We ran HSE06 hybrid DFT on the (100) surface of Ni5O8 in C2/m (4.5 Å film) (remark: not the ground state) and found that its electron affinity is 4.27 eV. We ran r2SCAN meta-GGA on the ordered In0.2Ga0.8P0.8As0.2(010) surface in Cm (7.9 Å thick film) and found that its electron affinity is 4.01 eV. When the orthorhombic perovskite yttrium scandate(001) surface (8.1 Å thick film) is calculated with HSE06 hybrid DFT, the electron affinity is 1.77 eV. When the (100) surface of CsCuSe in Cmcm (8.2 Å film) is calculated with DFT (PBEsol), the electron affinity is 2.59 eV.